rhombohedral In3PtK3O8 (R-3m) by r2SCAN -> calculated band gap 2.49 eV
trigonal ZnC2O4·4H2O (P3121) by r2SCAN+rVV10 -> m*_DOS (electrons) 9.4 m₀, Nc at 300 K 7.3e+20 per cm³, CB1–CB2 separation 0.00 eV, hole effective mass mh* 15 m₀, hole density-of-states effective mass 16 m₀, effective density of states in the valence band at 300 K 1.7e+21 per cm³